When monoclinic Au2HfTi [C2/m] is calculated with r2SCAN meta-GGA, the average volume per atom is 18.1 Å3/atom.
When tetragonal Ge3Ir4La2Zn [P-4m2] is calculated with r²SCAN+SOC, the density of states within about 0.4 eV of the Fermi energy is 0.502 states/eV per atom.
We ran HSE06 hybrid DFT on a neutral H interstitial defect (H_i) in hexagonal Cu3Ga2Sc [P6_3/mmc] (36-atom cell) and found that its density of states within about 0.4 eV of the Fermi energy is 0.272 states/eV per atom.
We ran MACE-MPA-0 (machine-learned potential) on a Bi dopant on a Te site (BiTe) in monoclinic Ag2GeHgS3Te [Cm] (1 in 4) and found that its ΔE_sub is 0.74 eV.
We ran r²SCANh on a Cr dopant on a Ni site (CrNi) in orthorhombic Na2NiO2 [Cmc2_1] (1 in 6) and found that its theoretical largest eigenvalue gap in the neighborhood of the Fermi level is 2.231 eV, its theoretical HOMO-LUMO energy gap ΔE_HL is 2.231 eV, its total magnetization of the cell is 4 μ_B and its largest atomic spin magnetic moment is 3.555 μ_B.
When the (100) monoclinic HfMg2O4 surface [C2/m] (15.8 Å film) is calculated with DFT-LDA (remark: doubtful: it includes the strain energy of another functional's geometry), the surface energy γ is 0.95 J m⁻².
When orthorhombic AsAu3Ba6Sb2 [Immm] is calculated with DFT (PBEsol), the average volume per atom is 32.1 Å3/atom.
We ran HSE06 hybrid DFT on a neutral B monovacancy (VB) (5-fold site) in orthorhombic caesium octahydrotriborate [Cmcm] (72-atom cell) and found that its theoretical HOMO-LUMO energy gap ΔE_HL is 2.266 eV, its total magnetization of the cell is 1 μ_B and its largest atomic spin magnetic moment is 0.088 μ_B.